Calculated properties

- cubic O3Y2 (Ia-3), point defect Co_i: r²SCAN Q_Bader(Co), q = +4 1.51 e, Q_Bader(Co), q = +3 1.27 e, Q_Bader(Co), q = +2 1.13 e, Q_Bader(Co), q = +1 0.67 e, Q_Bader(Co), q = -1 -0.29 e, Q_Bader(Co), q = -2 -0.65 e
- A-La2O3, point defect Co_i: r²SCAN Q_Bader(Co), q = +3 1.29 e, Q_Bader(Co), q = +2 1.18 e, Q_Bader(Co), q = +1 0.75 e, Q_Bader(Co), q = -1 -0.07 e, Q_Bader(Co), q = -2 -0.09 e
- (110) CoF2 surface, top Co atom (originally bonded to 5 F) carrying 2 CH3 (the surface has 2 F fewer), 1.25 nm² cell: r2SCAN+rVV10 Bader net atomic charge (NAC) of Co 1.11 e, Σq_Bader over the ligands -0.81 e, outward relaxation of the Co atom 1.80 Å, shortest bond length between the Co atom and the surface 2.02 Å, number of surface bonds retained by the Co atom 2
- luzonite AlAs4Ga3, point defect Co_Ga, an ordered alloy: r²SCAN (remark: this charge state isn't settled) Q_Bader(Co), q = 0 0.49 e